Relaxed structures from a DFT study of Si on Al's site at the As core of the 90° Shockley partial in AlAs (F-43m)

They can include metastable forms and reference structures, such as a clean host or a free molecule. Learned potentials proposed many of the starting structures, and made any amorphous part.

The defect in the dipole's cell (Al287As288Si, net moment 1 μB), relaxed in r2SCAN:
576
Lattice="19.6482 -19.728 0.0167 22.0094 19.728 -0.0284 0 0 16.0645" pbc="T T T"
Al 22.731 -16.025 0.011
As 22.631 -13.561 0.008
Al 18.008 -12.732 0.009
As 10.988 -10.274 0.018
As 17.98 -10.268 0.007
As 24.894 -10.252 0.006
Al 27.201 -9.46 0.007
Al 20.303 -9.449 0.007
As 20.349 -6.987 0.006
As 27.224 -7.006 0.017
Al 22.667 -6.157 0.005
Al 29.512 -6.189 0.028
Al 8.612 -6.127 0.015
Al 15.717 -6.148 0.002
As 8.518 -3.67 0.016
As 15.848 -3.691 0
As 22.78 -3.699 0.011
As 29.6 -3.745 0.032
Al 3.817 -2.864 0.006
Al 18.207 -2.87 0.007
Al 25.092 -2.853 0.011
As 18.573 -0.428 0
Al 1.105 0.417 0.009
Al 7.93 0.401 0.038
Al 20.889 0.423 -0.007
As 28.214 2.836 -0.007
As 35.476 2.836 0.002
As 21.194 2.875 0.003
Al 23.525 3.71 0.003
Al 16.687 3.754 0.004
As 30.647 6.092 0.028
As 16.755 6.197 0.01
As 23.635 6.171 0.004
Al 19.052 7 0.004
Al 25.967 6.986 0.007
Al 32.981 6.962 -0.004
As 19.068 9.452 0.006
As 26 9.451 0
Al 14.457 10.217 0.022
Al 21.369 10.282 -0.004
Al 28.329 10.275 0.007
As 21.323 12.741 -0.012
As 28.3 12.742 -0.009
Al 16.71 13.485 -0.014
Al 23.632 13.567 -0.015
As 3.44 -0.417 0.068
Al 30.614 3.598 0.077
As 14.409 12.662 0.053
Al 31.914 -3.007 0.208
Al 13.973 0.616 0.255
As 32.456 -0.602 0.682
Al 11.648 0.606 1.364
As 34.759 -0.613 1.732
As 12.258 -3.577 1.86
As 28.804 -0.465 1.95
As 10.966 2.934 1.924
As 16.98 -16.842 2.007
Al 19.292 -16.013 2.015
As 19.174 -13.556 2.014
As 26.063 -13.527 1.993
Al 14.476 -12.762 2.016
Al 21.485 -12.736 2.015
As 14.476 -10.279 2.012
As 21.451 -10.277 2.014
As 28.335 -10.279 2.004
Al 30.646 -9.522 2.012
Al 9.829 -9.403 2.03
Al 16.813 -9.448 2.017
Al 23.755 -9.447 2.018
As 30.64 -7.089 2.003
As 16.859 -6.979 2.022
As 23.789 -6.991 2.016
As 9.843 -6.909 2.021
Al 19.196 -6.161 2.017
Al 26.092 -6.175 2.022
Al 12.193 -6.062 1.953
As 5.033 -3.671 2.022
As 19.323 -3.699 2.028
As 26.191 -3.718 2.011
Al 35.149 -3.038 2.002
Al 21.658 -2.861 2.018
Al 28.496 -2.918 2.028
Al 14.7 -2.816 1.991
As 21.974 -0.41 2.018
Al 17.54 0.407 2.041
Al 24.308 0.436 1.984
Al 39.342 0.435 1.968
As 4.225 2.868 1.998
As 17.766 2.868 2.014
As 24.681 2.882 2.011
Al 34.192 3.584 2.008
Al 20.069 3.703 2.017
Al 27.052 3.681 2.01
Al 6.488 3.752 1.964
Al 13.23 3.801 1.972
As 34.146 6.082 1.997
As 13.289 6.242 2.003
As 20.178 6.163 2.014
As 27.137 6.151 2.015
Al 8.71 7.006 1.962
Al 15.602 6.986 2.015
Al 22.488 6.998 2.012
Al 29.486 6.952 2.039
As 15.608 9.431 2.027
As 29.516 9.442 2.015
As 22.522 9.461 2.007
Al 17.906 10.251 2.012
Al 24.84 10.288 2.007
As 17.859 12.704 2.005
As 24.81 12.753 1.998
Al 20.153 13.545 1.995
Al 27.133 13.592 2.001
As 20.045 16.003 1.981
Al 22.332 16.847 1.979
As 22.004 19.303 1.984
Al 32.93 -6.301 2.111
Al 7.359 -2.793 2.058
As 15.265 -0.42 2.07
Al 4.646 0.422 2.053
As 31.758 2.774 2.136
As 32.891 -3.868 2.239
As 7.025 -0.343 2.179
Al 31.051 0.404 2.425
As 11.791 -0.388 3.678
Al 11.201 -2.761 3.93
As 38.126 -0.423 3.906
Al 27.696 0.413 3.921
Al 35.749 0.418 3.855
As 20.443 -16.852 4.021
Al 22.744 -16.025 4.026
As 15.678 -13.565 4.019
As 22.628 -13.568 4.022
Al 18.005 -12.739 4.021
Al 24.926 -12.745 4.017
As 10.992 -10.276 4.032
As 17.98 -10.277 4.021
As 24.883 -10.292 4.02
Al 20.301 -9.455 4.022
Al 27.183 -9.496 4.013
Al 13.317 -9.401 4.013
As 27.186 -7.057 4.021
As 20.345 -6.994 4.023
As 13.341 -6.911 3.994
Al 29.498 -6.335 4.025
Al 22.657 -6.159 4.022
Al 15.701 -6.123 4.03
Al 8.685 -6.009 4.032
As 29.49 -3.92 4.012
As 36.287 -3.772 4.028
As 15.8 -3.656 4.042
As 22.785 -3.701 4.022
As 8.714 -3.492 4.038
Al 3.797 -2.875 4.022
Al 18.181 -2.854 4.034
Al 25.1 -2.871 4.016
As 3.449 -0.422 4.016
As 25.389 -0.417 4.001
Al 1.132 0.422 3.998
Al 14.085 0.396 4.043
As 28.208 2.839 4.041
As 14.318 2.873 3.969
As 21.204 2.876 4.025
As 35.454 2.859 3.994
As 7.562 3.013 3.998
Al 16.619 3.685 4.011
Al 23.532 3.716 4.019
Al 37.795 3.702 3.979
Al 9.863 3.782 3.953
As 16.718 6.146 4.021
As 9.855 6.229 3.963
As 23.647 6.179 4.019
Al 12.151 7.018 4.011
Al 19.023 6.97 4.018
Al 25.979 7 4.02
Al 32.989 6.96 4.013
As 19.05 9.428 4.017
As 12.145 9.457 4.02
As 26.023 9.473 4.013
Al 14.462 10.206 4.042
Al 21.354 10.267 4.014
Al 28.356 10.317 4.016
As 21.309 12.727 4.005
As 28.362 12.805 4.004
Al 16.719 13.5 4.022
Al 23.619 13.555 4.002
As 23.502 16.014 3.989
Al 18.885 16.852 3.974
As 18.559 -0.411 4.097
Al 20.892 0.424 4.055
Al 30.619 3.622 4.134
As 30.647 6.106 4.073
As 14.444 12.641 4.076
Al 31.703 -3.041 4.24
Al 8.046 0.613 4.272
As 31.186 -0.626 4.759
Al 10.366 0.603 5.386
As 28.891 -0.613 5.799
As 34.831 -0.479 5.894
Al 39.305 0.421 5.928
As 10.977 2.938 5.94
As 16.958 -16.852 6.018
Al 19.279 -16.025 6.027
As 19.165 -13.564 6.031
As 26.061 -13.526 6.04
Al 14.514 -12.721 6.028
Al 21.479 -12.745 6.031
As 14.494 -10.25 6.018
As 21.444 -10.284 6.032
As 28.336 -10.278 6.02
Al 23.748 -9.457 6.024
Al 30.642 -9.502 6.047
Al 9.83 -9.403 6.039
Al 16.829 -9.437 6.029
As 16.875 -6.976 6.026
As 23.777 -7.003 6.032
As 9.842 -6.911 6.037
Al 19.211 -6.158 6.034
Al 26.081 -6.205 6.024
Al 12.191 -6.061 6.022
As 26.16 -3.756 6.032
As 5.01 -3.703 6.021
As 19.343 -3.701 6.03
As 12.248 -3.574 6.024
Al 28.468 -3.029 6.005
Al 21.679 -2.862 6.034
Al 35.133 -2.941 6.015
Al 7.323 -2.81 6.029
As 22.034 -0.416 6.044
Al 24.352 0.442 6.029
As 4.216 2.874 6.025
As 17.74 2.866 6.026
As 24.678 2.889 6.032
Al 13.262 3.733 5.987
Al 20.056 3.695 6.026
Al 27.035 3.697 6.032
Al 34.276 3.696 6.038
Al 6.488 3.752 6.032
As 13.283 6.191 6.011
As 20.17 6.158 6.027
As 27.134 6.163 6.034
As 34.198 6.162 6.019
Al 8.712 7.002 5.982
Al 15.591 6.967 6.031
Al 22.483 6.99 6.025
As 15.606 9.414 6.047
As 22.517 9.452 6.021
As 29.511 9.463 6.031
Al 17.906 10.237 6.026
Al 24.837 10.275 6.02
As 17.867 12.688 6.023
As 24.8 12.738 6.009
Al 20.154 13.552 6.011
Al 27.122 13.569 6.006
As 20.042 16.015 5.986
Al 22.331 16.856 5.992
As 22.008 19.315 5.969
As 30.639 -7.063 6.07
Al 32.942 -6.3 6.095
Al 14.66 -2.793 6.068
As 6.751 -0.411 6.104
Al 4.479 0.412 6.062
Al 17.365 0.419 6.087
Al 29.475 6.983 6.058
As 32.917 -3.865 6.159
As 14.981 -0.345 6.192
As 31.945 2.832 6.151
Al 32.611 0.452 6.421
As 10.222 -0.405 7.683
Al 10.837 -2.786 7.938
Al 35.965 0.396 7.872
As 20.432 -16.853 8.038
Al 22.732 -16.024 8.043
As 15.682 -13.556 8.039
As 22.631 -13.561 8.04
Al 18.009 -12.731 8.042
Al 24.92 -12.702 8.032
As 17.983 -10.267 8.042
As 24.895 -10.25 8.034
Al 27.202 -9.459 8.022
Al 13.326 -9.426 8.031
Al 20.306 -9.446 8.042
As 13.37 -6.953 8.009
As 20.356 -6.983 8.049
As 27.228 -7.002 8.035
Al 22.677 -6.153 8.048
Al 8.612 -6.126 8.048
Al 15.72 -6.145 8.035
As 36.286 -3.798 8.002
As 8.518 -3.669 8.05
As 15.852 -3.689 8.032
As 22.802 -3.692 8.046
Al 3.817 -2.864 8.039
Al 18.212 -2.867 8.041
Al 25.123 -2.854 8.037
As 18.58 -0.425 8.036
As 25.564 -0.414 7.975
As 38.27 -0.434 7.966
Al 1.103 0.417 8.042
Al 20.9 0.425 8.031
Al 27.954 0.403 7.964
As 28.248 2.849 8.017
As 35.476 2.831 8.029
As 7.626 2.879 8.013
As 21.195 2.877 8.037
As 14.4 3.018 8.019
Al 23.526 3.713 8.039
Al 37.799 3.709 8.011
Al 9.881 3.765 7.954
Al 16.685 3.757 8.037
As 9.852 6.212 7.985
As 16.753 6.199 8.041
As 23.636 6.172 8.037
Al 12.153 6.994 8.022
Al 19.05 7.002 8.037
Al 25.969 6.984 8.043
Al 32.99 6.972 8.031
As 12.143 9.447 8.04
As 26.001 9.449 8.033
As 19.066 9.454 8.036
Al 21.368 10.283 8.029
Al 28.329 10.277 8.042
As 21.322 12.743 8.019
As 28.3 12.743 8.024
Al 16.711 13.483 8.026
Al 23.632 13.568 8.017
As 23.514 16.027 8.004
Al 18.892 16.83 7.997
As 10.991 -10.266 8.052
Al 29.518 -6.191 8.059
As 29.613 -3.74 8.051
As 3.439 -0.417 8.102
Al 7.931 0.401 8.071
Al 30.64 3.633 8.116
As 30.653 6.116 8.061
Al 14.459 10.205 8.057
As 14.415 12.647 8.094
Al 31.937 -3.018 8.218
Al 13.97 0.618 8.288
As 32.499 -0.617 8.679
Al 11.647 0.605 9.398
As 34.777 -0.618 9.761
As 12.258 -3.576 9.892
As 16.978 -16.842 10.04
Al 19.291 -16.012 10.047
As 19.177 -13.554 10.048
As 26.063 -13.523 10.025
Al 14.48 -12.759 10.049
Al 21.489 -12.732 10.047
As 14.479 -10.276 10.045
As 21.46 -10.271 10.048
As 28.331 -10.28 10.028
Al 23.766 -9.441 10.046
Al 12.193 -6.061 9.986
Al 26.121 -6.149 10.029
Al 35.169 -3.043 10.025
Al 21.674 -2.853 10.049
Al 14.7 -2.815 10.022
As 28.878 -0.473 10.031
As 22.03 -0.406 10.034
Al 24.388 0.427 10
Al 39.325 0.434 9.993
As 4.225 2.871 10.031
As 10.965 2.934 9.956
As 17.766 2.87 10.044
As 24.698 2.878 10.036
Al 34.195 3.587 10.04
Al 20.069 3.705 10.048
Al 6.488 3.754 9.996
Al 13.232 3.793 10.006
As 27.145 6.142 10.045
As 34.153 6.085 10.029
As 13.295 6.232 10.039
As 20.178 6.165 10.045
Al 8.712 7 9.993
Al 15.606 6.982 10.05
Al 22.488 6.999 10.046
As 29.517 9.444 10.05
As 22.522 9.462 10.039
Al 17.911 10.251 10.045
Al 24.841 10.288 10.039
As 17.866 12.705 10.039
As 24.81 12.754 10.029
Al 20.158 13.549 10.028
Al 27.133 13.592 10.034
As 20.04 16.007 10.01
Al 22.328 16.85 10.01
As 21.993 19.306 10.013
Al 30.635 -9.531 10.073
Al 9.83 -9.402 10.065
Al 16.816 -9.444 10.05
As 30.608 -7.058 10.117
As 16.862 -6.975 10.056
As 23.819 -6.983 10.062
As 9.843 -6.908 10.054
Al 19.2 -6.155 10.053
As 5.032 -3.671 10.056
As 19.335 -3.693 10.059
As 26.212 -3.701 10.053
Al 28.524 -2.924 10.055
Al 7.358 -2.792 10.091
As 15.266 -0.42 10.099
Al 4.645 0.423 10.086
Al 17.54 0.409 10.071
Al 27.07 3.668 10.054
Al 29.489 6.956 10.079
As 15.615 9.427 10.062
Al 32.953 -6.316 10.152
As 32.922 -3.905 10.23
As 7.024 -0.343 10.212
As 31.772 2.788 10.157
Al 31.162 0.397 10.435
As 11.791 -0.389 11.711
As 38.121 -0.422 11.941
Al 35.736 0.41 11.907
Al 24.938 -12.728 12.05
Al 27.219 -9.497 12.048
Al 13.316 -9.402 12.045
As 13.339 -6.911 12.026
Al 11.2 -2.762 11.962
As 3.445 -0.421 12.047
As 25.433 -0.413 12.036
Al 1.127 0.426 12.027
As 14.321 2.866 12.001
As 35.448 2.853 12.029
As 7.562 3.014 12.031
Al 16.621 3.684 12.044
Al 23.54 3.708 12.047
Al 37.79 3.698 12.013
Al 9.863 3.779 11.985
As 9.856 6.229 11.996
As 23.65 6.173 12.047
Al 12.156 7.003 12.044
Al 25.982 6.997 12.049
Al 32.989 6.956 12.046
As 19.055 9.428 12.049
As 26.024 9.471 12.043
Al 21.357 10.268 12.047
As 21.313 12.729 12.037
As 28.361 12.805 12.037
Al 23.622 13.558 12.034
As 23.499 16.016 12.02
Al 18.884 16.854 12.008
As 20.447 -16.846 12.053
Al 22.748 -16.017 12.058
As 15.678 -13.567 12.052
As 22.639 -13.555 12.055
Al 18.005 -12.739 12.054
As 10.993 -10.279 12.064
As 17.984 -10.275 12.053
As 24.905 -10.262 12.053
Al 20.306 -9.451 12.054
As 20.353 -6.99 12.055
As 27.259 -7.016 12.059
Si 29.504 -6.267 12.07
Al 15.699 -6.121 12.061
Al 22.666 -6.15 12.056
Al 8.685 -6.009 12.065
As 29.533 -3.91 12.085
As 36.286 -3.771 12.066
As 15.801 -3.654 12.072
As 22.794 -3.695 12.054
As 8.714 -3.492 12.07
Al 3.795 -2.873 12.053
Al 18.183 -2.851 12.061
Al 25.109 -2.856 12.062
As 18.571 -0.409 12.118
Al 14.086 0.391 12.074
Al 20.911 0.423 12.067
Al 27.774 0.374 12.061
As 28.218 2.825 12.079
As 21.209 2.876 12.051
As 16.722 6.144 12.055
As 30.651 6.097 12.106
Al 19.026 6.97 12.051
As 12.158 9.446 12.052
Al 14.476 10.199 12.079
Al 28.356 10.316 12.05
As 14.458 12.634 12.115
Al 16.732 13.504 12.056
Al 31.809 -3.039 12.227
Al 30.622 3.607 12.168
Al 8.046 0.613 12.304
As 31.441 -0.669 12.597
Al 10.366 0.602 13.418
As 14.491 -10.256 14.049
As 30.611 -7.037 14.033
As 28.925 -0.554 13.984
As 34.876 -0.475 13.978
Al 39.302 0.42 13.964
As 10.978 2.937 13.972
Al 13.265 3.724 14.018
As 13.29 6.18 14.039
Al 8.714 6.996 14.017
As 24.8 12.737 14.041
Al 20.16 13.554 14.043
Al 27.122 13.569 14.039
As 20.04 16.017 14.021
Al 22.33 16.858 14.025
As 22.007 19.317 14.001
As 16.957 -16.852 14.051
Al 19.278 -16.024 14.059
As 19.168 -13.563 14.063
As 26.061 -13.522 14.073
Al 14.508 -12.728 14.06
Al 21.482 -12.741 14.064
As 21.451 -10.279 14.063
As 28.335 -10.28 14.063
Al 23.756 -9.451 14.061
Al 30.635 -9.512 14.054
Al 9.829 -9.407 14.071
Al 16.825 -9.44 14.059
As 16.871 -6.978 14.055
As 23.802 -6.996 14.054
As 9.841 -6.913 14.069
Al 32.955 -6.271 14.112
Al 19.205 -6.159 14.061
Al 26.103 -6.171 14.089
Al 12.189 -6.063 14.054
As 5.009 -3.703 14.053
As 19.336 -3.702 14.058
As 26.174 -3.735 14.074
As 12.248 -3.574 14.056
Al 21.671 -2.861 14.062
Al 28.466 -2.932 14.091
Al 35.146 -2.934 14.064
Al 7.323 -2.81 14.061
Al 14.66 -2.794 14.099
As 6.75 -0.41 14.135
As 22.023 -0.417 14.066
Al 4.478 0.413 14.092
Al 17.371 0.417 14.111
Al 24.343 0.435 14.052
As 4.216 2.876 14.056
As 17.742 2.864 14.057
As 24.679 2.884 14.062
Al 20.059 3.691 14.055
Al 27.038 3.696 14.063
Al 34.259 3.678 14.073
Al 6.488 3.753 14.064
As 34.193 6.148 14.052
As 20.172 6.155 14.058
As 27.132 6.163 14.063
Al 15.596 6.965 14.065
Al 22.486 6.987 14.054
Al 29.476 6.974 14.09
As 15.613 9.414 14.085
As 22.519 9.45 14.052
As 29.512 9.456 14.064
Al 17.912 10.237 14.058
Al 24.838 10.275 14.05
As 17.876 12.688 14.055
As 32.922 -3.849 14.212
As 14.985 -0.347 14.222
As 31.934 2.793 14.182
Al 32.614 0.404 14.413
As 10.222 -0.405 15.715
Al 35.991 0.406 15.936
As 13.367 -6.957 16.041
Al 10.837 -2.786 15.97
As 38.287 -0.435 16.014
Al 27.814 0.388 15.959
As 7.627 2.879 16.044
Al 37.798 3.711 16.045
Al 9.882 3.764 15.987
As 9.853 6.212 16.02
Al 12.154 6.994 16.039
As 12.145 9.446 16.044
As 23.515 16.026 16.035
Al 18.892 16.829 16.038
As 20.432 -16.854 16.07
As 15.681 -13.555 16.071
Al 24.919 -12.703 16.068
Al 13.322 -9.431 16.062
As 36.286 -3.798 16.05
As 25.449 -0.411 16.054
As 14.402 3.017 16.053
